compound  symmetry  theory  result
TlNa<sub>2</sub>KCl<sub>4</sub>  P2/m  r2SCAN+rVV10  occupation n_3p per K atom 6.0; mean energy of the filled potassium 3p states measured from the valence band edge -12.13 eV; occupation n_6s per Tl atom 1.9; mean energy of the filled thallium 6s states measured from the valence band edge -3.14 eV; occupation n_6p per Tl atom 0.8; occupation n_3p per Cl atom 5.7
Ba6Y3Cu9O20  P-1  DFT (r2SCAN)  occupation n_5p per Ba atom 5.9; centre of gravity of the occupied Ba 5p states with respect to the Fermi energy -11.37 eV; occupation n_4d per Y atom 1.2; centre of gravity of the occupied Y 4d states with respect to the Fermi energy -3.71 eV; occupation n_3d per Cu atom 9.2; centre of gravity of the occupied Cu 3d states with respect to the Fermi energy -2.70 eV
Cu10ZnFe4Sn5S20  I-42m  DFT (r2SCAN)  occupation n_5s per Sn atom 1.3; mean energy of the filled tin 5s states measured from the valence band edge -8.95 eV; occupation n_5p per Sn atom 2.0; occupation n_3p per S atom 4.8; mean energy of the filled sulfur 3p states measured from the valence band edge -4.31 eV
Sr8RhAu2In  P2/m  DFT (r2SCAN)  occupation n_5p per In atom 3.3; centre of gravity of the occupied In 5p states with respect to the Fermi energy -1.01 eV
Al<sub>4</sub>NiEuSi<sub>2</sub>  P4/mmm  DFT (r2SCAN)  occupation n_3p per Al atom 2.1; centre of gravity of the occupied Al 3p states with respect to the Fermi energy -4.38 eV; occupation n_3p per Si atom 2.9; centre of gravity of the occupied Si 3p states with respect to the Fermi energy -4.08 eV
La6PtAu5  Immm  DFT (r2SCAN)  occupation n_5d per Au atom 9.6; centre of gravity of the occupied Au 5d states with respect to the Fermi energy -4.85 eV
C<sub>12</sub>H<sub>16</sub>O<sub>5</sub>  P-1  r2SCAN+rVV10  occupation n_2p per C atom 2.8; mean energy of the filled carbon 2p states measured from the valence band edge -4.52 eV; occupation n_1s per H atom 0.6; mean energy of the filled hydrogen 1s states measured from the valence band edge -5.21 eV; occupation n_2p per O atom 4.3; mean energy of the filled oxygen 2p states measured from the valence band edge -4.06 eV
Nb<sub>4</sub>Ta<sub>4</sub>Ti<sub>3</sub>  C2/m  DFT (r2SCAN)  occupation n_3d per Ti atom 2.8; centre of gravity of the occupied Ti 3d states with respect to the Fermi energy -1.28 eV; occupation n_5d per Ta atom 4.0; centre of gravity of the occupied Ta 5d states with respect to the Fermi energy -1.66 eV; occupation n_4d per Nb atom 4.4; centre of gravity of the occupied Nb 4d states with respect to the Fermi energy -1.61 eV
LuTe<sub>3</sub>  Cmcm  r2SCAN+rVV10  occupation n_5d per Lu atom 2.1; occupation n_4f per Lu atom 14; centre of gravity of the occupied Lu 4f states with respect to the Fermi energy -5.40 eV; occupation n_5s per Te atom 1.8; centre of gravity of the occupied Te 5s states with respect to the Fermi energy -11.28 eV; occupation n_5p per Te atom 4.2
Ga<sub>2</sub>Ni<sub>3</sub>Y  P6/mmm  DFT (r2SCAN)  occupation n_4p per Ga atom 2.5; centre of gravity of the occupied Ga 4p states with respect to the Fermi energy -3.65 eV
Mn2Pt9Sn  P4/mmm  DFT (r2SCAN)  occupation n_5p per Sn atom 2.5; centre of gravity of the occupied Sn 5p states with respect to the Fermi energy -5.30 eV
V<sub>4</sub>CAs<sub>2</sub>N  P-3m1  DFT (r2SCAN)  occupation n_3d per V atom 3.8; centre of gravity of the occupied V 3d states with respect to the Fermi energy -2.77 eV; occupation n_2p per C atom 3.3; centre of gravity of the occupied C 2p states with respect to the Fermi energy -4.51 eV; occupation n_4s per As atom 1.6; centre of gravity of the occupied As 4s states with respect to the Fermi energy -11.97 eV
AlGaScLa  F-43m  DFT (r2SCAN)  occupation n_5d per La atom 2.6; centre of gravity of the occupied La 5d states with respect to the Fermi energy -2.40 eV; occupation n_4f per La atom 0.2; centre of gravity of the occupied La 4f states with respect to the Fermi energy -1.07 eV; occupation n_3d per Sc atom 1.7; centre of gravity of the occupied Sc 3d states with respect to the Fermi energy -1.46 eV
half-Heusler PtHoSb  -  DFT (r2SCAN)  occupation n_5p per Sb atom 3.6; mean energy of the filled antimony 5p states measured from the valence band edge -3.56 eV
C10H12BrNO2  P21  r2SCAN+rVV10  occupation n_2p per N atom 3.8; mean energy of the filled nitrogen 2p states measured from the valence band edge -5.19 eV; occupation n_4p per Br atom 5.0; mean energy of the filled bromine 4p states measured from the valence band edge -2.38 eV
VFeCoSi  F-43m  DFT (r2SCAN)  occupation n_3d per V atom 4.0; centre of gravity of the occupied V 3d states with respect to the Fermi energy -2.81 eV; occupation n_3d per Fe atom 7.0; centre of gravity of the occupied Fe 3d states with respect to the Fermi energy -2.13 eV; occupation n_3d per Co atom 7.9; centre of gravity of the occupied Co 3d states with respect to the Fermi energy -2.59 eV